Computed values

DD-r²SCANH predicts that a neutral vacancy on the Se sublattice (V_Se) (site 1 of 5) in ordered ZnS0.125Se0.875 in P1 (32-site supercell) has a calculated largest Eg near the Fermi energy of 2.876 eV and a calculated energy gap between occupied and unoccupied states of 2.876 eV.
MACE-MPA-0 (machine-learned potential) gives a (10-10) slab of alumina in P63/mmc (film 10.5 angstroms in thickness) a surface energy per unit area of 1.44 J/m^2. Experimentally, Al2O3 (phase not stated) has a mean surface energy of 0.905 J/m² (polycrystal).
HSE12 gives MgZn2S2Te in Imm2 a calculated band gap Eg of 2.35 eV.
PET-OMat-S (machine-learned potential) predicts that Sc5As3Se3 in Pmm2 has a V/N of 30.4 Å³/atom.
DFT (PBEsol) predicts that Sr3Au2Al7 in R-3m has a lowest zone-center optical phonon frequency (negative if imaginary) of 64.17 cm^-1.
r²SCAN+SOC predicts that PdCu5 in Cmmm has a N(E) within ~0.2 eV of EF of 0.292 states/eV per atom.
r²SCAN+D3(BJ) gives a Sb-on-S substitution (Sb_S) (site 5 of 5) in Sr2B2S5 in P1 (1 of 20 replaced) a net magnetic moment of the simulation cell (spin only) of 1 μ_B and a maximum atom-resolved spin moment of 0.194 μ_B.
DFT-LDA gives the (110) surface of CaPtH4 in Immm (12.0 Å film) a CBM depth below vacuum of 4.20 eV.